DFT results

According to GGA-PBE, a neutral Ag-on-Cs antisite defect in elpasolite AgCl6Cs2In (30-atom host supercell) has a calculated widest gap near the Fermi level of 0.888 eV and a calculated gap between filled and empty levels of 0.888 eV.